Simulation summary

Calculations on an O atom (bonded to 2 Ga and 1 Zn; 3.94 Å from the defect) at interstitial H (charge +1; as a hydroxyl; nearest metals Ga at 2.3 Å, Zn at 2.4 Å, Ga at 3.3 Å, Zn at 3.3 Å and Zn at 3.4 Å) in In-Ga-Zn oxide (amorphous, 1:3:2 metal atomic ratio) with r2SCAN (remark: such values missed their lab check; a learned potential made the glass) yield a quadrupole coupling C_Q of ¹⁷O of 5.58 MHz and a field-gradient asymmetry η of 0.65. With HSE06 on r2SCAN geometries, we obtain for an O atom (bonded to 1 In, 1 Ga and 1 Zn at 1.86 to 2.21 Å) in low-density a-InGaZnO4 (ρ = 4.75 g/cm³) (defect-free, melt-quenched sample 6) (remark: such values missed their lab check; a learned potential made the glass) a quadrupole coupling C_Q of ¹⁷O of 3.95 MHz. Calculations on an O atom (bonded to 4 In at 2.10 to 2.35 Å) in In-Ga-Zn oxide (amorphous, 3:1:1 metal atomic ratio) (defect-free, melt-quenched sample 2) with HSE06 on r2SCAN geometries (remark: such values missed their lab check; a learned potential made the glass) yield a quadrupole coupling C_Q of ¹⁷O of 3.28 MHz. With LAK on r2SCAN geometries, we obtain for an O atom (bonded to 1 In and 2 Ga at 1.82 to 2.06 Å) in non-crystalline In-Ga oxide of metal composition In:Ga = 1:1 (defect-free, melt-quenched sample 4) (remark: such values missed their lab check; a learned potential made the glass) a quadrupole coupling C_Q of ¹⁷O of 5.74 MHz. Calculations on an O atom (bonded to 3 In; to 3 In and 1 Zn without the defect; 3.93 Å from the defect) at an O vacancy holding one H (charge +1; as H on metal; the missing O was bonded to 4 In; nearest metals In at 1.9 Å, In at 2.2 Å, In at 2.5 Å, Zn at 2.9 Å and In at 2.9 Å) in non-crystalline In-Zn oxide of metal composition In:Zn = 1:2 with LAK on r2SCAN geometries (remark: such values missed their lab check; a learned potential made the glass) yield a quadrupole coupling C_Q of ¹⁷O of 2.61 MHz. Calculations on an O atom (bonded to 3 In and 1 Zn at 2.06 to 2.30 Å) in non-crystalline In-Zn oxide of metal composition In:Zn = 1:1 (defect-free, melt-quenched sample 3) with LAK on r2SCAN geometries (remark: such values missed their lab check; a learned potential made the glass) yield a quadrupole coupling C_Q of ¹⁷O of -2.68 MHz. Calculations on an O atom (bonded to 2 In, 1 Ga and 1 Zn; 2.78 Å from the defect) at an O vacancy holding one H (charge +1; as H on metal; the missing O was bonded to 2 In, 1 Ga and 1 Zn; nearest metals In at 2.1 Å, Ga at 2.1 Å, In at 2.2 Å, Zn at 2.4 Å and Zn at 3.4 Å) in In-Ga-Zn oxide (amorphous, 4:1:1 metal atomic ratio) with r2SCAN (remark: such values missed their lab check; a learned potential made the glass; the sign means little, as η is near 1) yield a quadrupole coupling C_Q of ¹⁷O of -2.42 MHz and a field-gradient asymmetry η of 0.92. Calculations on an O atom (bonded to 3 In and 1 Zn; 2.82 Å from the defect) at an O vacancy (charge 0; the missing O was bonded to 2 In and 1 Zn; nearest metals In at 1.7 Å, In at 1.9 Å, Zn at 2.1 Å, In at 3.4 Å and In at 3.5 Å) in In-Ga-Zn oxide (amorphous, 10:1:1 metal atomic ratio) with HSE06 on r2SCAN geometries (remark: such values missed their lab check; a learned potential made the glass; it may ionize in a larger cell) yield a quadrupole coupling C_Q of ¹⁷O of 1.88 MHz. Calculations on an O atom (bonded to 5 In at 2.17 to 2.53 Å) in non-crystalline In2O3 (defect-free, melt-quenched sample 4) with r2SCAN (remark: such values missed their lab check; a learned potential made the glass) yield a quadrupole coupling C_Q of ¹⁷O of 2.22 MHz and a field-gradient asymmetry η of 0.61. With r2SCAN, we obtain for an O atom (bonded to 2 In and 1 Ga at 1.82 to 2.15 Å) in In-Ga-Zn oxide (amorphous, 1:1:2 metal atomic ratio) (defect-free, melt-quenched sample 1) (remark: such values missed their lab check; a learned potential made the glass) a quadrupole coupling C_Q of ¹⁷O of 5.08 MHz and a field-gradient asymmetry η of 0.06. With LAK on r2SCAN geometries, we obtain for an O atom (bonded to 2 In, 1 Ga and 1 Zn; 2.67 Å from the defect) at interstitial H (charge -1; as a hydroxyl; nearest metals In at 2.6 Å, In at 2.7 Å, In at 2.9 Å, In at 2.9 Å and Ga at 3.2 Å) in In-Ga-Zn oxide (amorphous, 3:2:1 metal atomic ratio) (remark: such values missed their lab check; a learned potential made the glass; it may ionize in a larger cell; metals trap two of the electrons, and in HSE06 such forms are almost never as stable as charge +1) a quadrupole coupling C_Q of ¹⁷O of -2.95 MHz. With LAK on r2SCAN geometries, we obtain for an O atom (bonded to 2 In, 1 Ga and 1 Zn; 3.70 Å from the defect) at interstitial H (charge +1; as a hydroxyl; nearest metals Zn at 2.3 Å, Zn at 2.5 Å, In at 2.7 Å, Ga at 2.9 Å and Ga at 3.0 Å) in In-Ga-Zn oxide (amorphous, 2:2:1 metal atomic ratio) (remark: such values missed their lab check; a learned potential made the glass; includes a lasting rearrangement of the glass) a quadrupole coupling C_Q of ¹⁷O of -1.43 MHz. Calculations on an O atom (bonded to 4 Zn; 2.96 Å from the defect) at an O vacancy holding two H (charge 0; as two H on metals; the missing O was bonded to 1 Ga and 3 Zn; nearest metals Ga at 1.9 Å, Zn at 2.0 Å, Zn at 2.0 Å, Zn at 2.3 Å and Ga at 3.4 Å) in In-Ga-Zn oxide (amorphous, 1:3:6 metal atomic ratio) with LAK on r2SCAN geometries (remark: such values missed their lab check; a learned potential made the glass) yield a quadrupole coupling C_Q of ¹⁷O of -3.06 MHz. Calculations on an O atom (bonded to 3 In; to 4 In without the defect; 3.07 Å from the defect) at an O vacancy holding two H (charge +2; as one H on metal and a hydroxyl; the missing O was bonded to 3 In; nearest metals In at 1.8 Å, In at 2.2 Å, In at 2.3 Å, In at 3.7 Å and In at 3.7 Å) in non-crystalline In-Ga oxide of metal composition In:Ga = 3:1 with r2SCAN (remark: such values missed their lab check; a learned potential made the glass; the sign means little, as η is near 1) yield a quadrupole coupling C_Q of ¹⁷O of 2.82 MHz and a field-gradient asymmetry η of 0.93. Calculations on an O atom (bonded to 3 Ga; 3.23 Å from the defect) at an O vacancy (charge 0; the missing O was bonded to 3 Ga; nearest metals Ga at 1.5 Å, Ga at 1.6 Å, Ga at 2.2 Å, Ga at 3.4 Å and Ga at 3.5 Å) in amorphous Ga2O3 with r2SCAN (remark: such values missed their lab check; a learned potential made the glass) yield a quadrupole coupling C_Q of ¹⁷O of 4.93 MHz and a field-gradient asymmetry η of 0.17. Calculations on an O atom (bonded to 1 In and 3 Zn at 1.95 to 2.29 Å) in amorphous In-Zn oxide (In:Zn = 2:1) (defect-free, quenched sample 2) with r2SCAN with semicore states (remark: such values missed their lab check; a learned potential made the glass) yield a quadrupole coupling C_Q of ¹⁷O of -2.55 MHz. With r2SCAN, we obtain for an O atom (bonded to 1 In, 1 Ga and 2 Zn; 3.15 Å from the defect) at interstitial H (charge -1; as a hydroxyl; nearest metals Zn at 2.4 Å, Zn at 2.5 Å, In at 2.5 Å, Zn at 2.5 Å and In at 2.9 Å) in amorphous In-Ga-Zn oxide (In:Ga:Zn = 5:1:6) (remark: such values missed their lab check; a learned potential made the glass; metals trap two of the electrons, and in HSE06 such forms are almost never as stable as charge +1; includes a lasting rearrangement of the glass) a quadrupole coupling C_Q of ¹⁷O of -2.30 MHz and a field-gradient asymmetry η of 0.89. Calculations on an O atom (bonded to 1 In, 1 Ga and 1 Zn; 3.24 Å from the defect) at an O vacancy holding one H (charge -1; as H on metal; the missing O was bonded to 1 In, 1 Ga and 1 Zn; nearest metals Zn at 1.8 Å, In at 1.8 Å, In at 2.8 Å, In at 2.9 Å and Ga at 3.1 Å) in In-Ga-Zn oxide (amorphous, 4:2:3 metal atomic ratio) with HSE06 on r2SCAN geometries (remark: such values missed their lab check; a learned potential made the glass; metals trap two of the electrons, and in HSE06 such forms are almost never as stable as charge +1) yield a quadrupole coupling C_Q of ¹⁷O of 4.15 MHz. Calculations on an O atom (bonded to 2 Ga and 1 Zn; 3.68 Å from the defect) at an O vacancy (charge +2; the missing O was bonded to 3 Ga; nearest metals Ga at 2.2 Å, Ga at 2.2 Å, Ga at 2.8 Å, Ga at 3.3 Å and Zn at 3.4 Å) in non-crystalline Ga-Zn oxide of metal composition Ga:Zn = 2:1 with LAK on r2SCAN geometries (remark: such values missed their lab check; a learned potential made the glass; includes a lasting rearrangement of the glass) yield a quadrupole coupling C_Q of ¹⁷O of 5.12 MHz. With HSE06 on r2SCAN geometries, we obtain for an O atom (bonded to 1 In and 3 Zn at 1.96 to 2.11 Å) (the lower in coupling of 2 such) in In-Ga-Zn oxide (amorphous, 1:1:4 metal atomic ratio) (defect-free, melt-quenched sample 4) (remark: such values missed their lab check; a learned potential made the glass; the sign means little, as η is near 1) a quadrupole coupling C_Q of ¹⁷O of -2.42 MHz. Calculations on an O atom (bonded to 4 Ga at 1.97 to 2.12 Å) in amorphous In-Ga-Zn oxide (In:Ga:Zn = 1:4:1) (defect-free, quenched sample 2) with r2SCAN with semicore states (remark: such values missed their lab check; a learned potential made the glass) yield a quadrupole coupling C_Q of ¹⁷O of 4.13 MHz. With r2SCAN, we obtain for an O atom (bonded to 3 In and 1 Ga; 3.51 Å from the defect) at an O vacancy (charge +2; the missing O was bonded to 1 In and 2 Zn; nearest metals Zn at 2.2 Å, Zn at 2.3 Å, In at 2.4 Å, Zn at 3.1 Å and In at 3.1 Å) in In-Ga-Zn oxide (amorphous, 2:1:3 metal atomic ratio) (remark: such values missed their lab check; a learned potential made the glass) a quadrupole coupling C_Q of ¹⁷O of -2.71 MHz and a field-gradient asymmetry η of 0.36. With r2SCAN, we obtain for an O atom (bonded to 2 In and 1 Zn; 3.60 Å from the defect) at an O vacancy holding one H (charge +1; as H on metal; the missing O was bonded to 2 In and 2 Zn; nearest metals In at 2.1 Å, In at 2.3 Å, Zn at 2.5 Å, Zn at 3.1 Å and In at 3.7 Å) in In-Ga-Zn oxide (amorphous, 2:1:2 metal atomic ratio) (remark: such values missed their lab check; a learned potential made the glass; the sign means little, as η is near 1) a quadrupole coupling C_Q of ¹⁷O of 4.09 MHz and a field-gradient asymmetry η of 0.90. Calculations on an O atom (bonded to 2 In and 1 Ga; 3.09 Å from the defect) at interstitial H (charge -1; as H on metal; nearest metals Ga at 1.7 Å, In at 2.0 Å, Ga at 3.1 Å, Ga at 3.2 Å and Ga at 3.2 Å) in non-crystalline In-Ga oxide of metal composition In:Ga = 1:5 with HSE06 on r2SCAN geometries (remark: such values missed their lab check; a learned potential made the glass; usually not the lowest form at this charge; includes a lasting rearrangement of the glass) yield a quadrupole coupling C_Q of ¹⁷O of 5.58 MHz.